Task: estimate the r²SCANh result for Ra₂TeF₂ (I4/mmm, #139).
Answer: calculated band gap Eg 3.46 eV

Q: What does GW (G0W0@r²SCAN) give for AgCoP₂Se₆ (P2/c, #13)?
A: The calculated band gap Eg is 1.63 eV.

Q: What does HSE06 give for CuBe₃GaTe₅ (P1, #1)?
A: The calculated band gap Eg is 2.04 eV.

Q: What does DD-r²SCANH with spin-orbit coupling give for cesium silver bismuth chloride double perovskite?
A: The calculated band gap Eg is 3.29 eV.
As measured, it has a band gap of 2.77 eV (double perovskite).